DFT results

Task: estimate the LAK on r²SCAN geometries result for InP (space group F-43m) doped with 3.1×10²⁰ cm⁻³ Sn occupying 1.56% of the P sublattice (periodic doping, neutral charge state, lattice vectors held at pristine r2SCAN+rVV10 values, SOC off) (remark: not checked against measurements; its carriers are neither clearly free nor bound; the valence band edge is ill-defined).
Answer: computed mean position of the minority-spin Sn p level in the band gap with respect to the valence band top 0.22 eV, computed bottom of the minority-spin Sn p level in the gap above the valence band edge 0.05 eV, computed minority-spin Sn p gap-level top, E − E_VBM 0.36 eV, fractional occupation of the minority-spin Sn p level within the gap 71 % and localisation on Sn of the minority-spin Sn p defect level in the gap 27 %